Calculated properties

| Formula | Symmetry | System | Theory | Heat of formation [eV atom⁻¹] |
|---|---|---|---|---|
| Ba3CeSe7 | Imm2, no. 44 | - | r2SCAN+rVV10 | -1.86 |
| NaBi2 | Cmcm | no spin | r2SCAN+rVV10 | -0.19 |
| FeInO3 | Pnma | - | r2SCAN+U | -1.76 |
| ScTiNbB6 | R3m | - | r2SCAN meta-GGA | -1.01 |